DFT results

Q: What does DFT-HSE06 give for regular Ge–Ge bond near the Ge(001)/GeO2 interface (1.1 Å into the Ge from interface 1, at a site bonded to 3 Ge + 1 O) (remark: one site in one model)?
A: The shortest distance across the site, Ge-Ge (charge state 0) is 2.51 Å.